DFT results

| compound | space group | case | theory | result |
|---|---|---|---|---|
| CoClI | - | two-dimensional (2D) nanosheet | HSE06 | maximum atom-resolved spin moment 2.583 μ_B |
| SnSSe | R3m | - | PBE0@PBE | calculated direct gap E_g,dir 1.960 eV |
| CrS | P63/mmc | - | revTPSS | net magnetic moment μ 0.00 Bohr magnetons per atom |
| SrCaRu2O6 | I-42m | -0.8% biaxial strain in the (001) plane | r2SCAN | mean atomic volume 11.7 Å3/atom |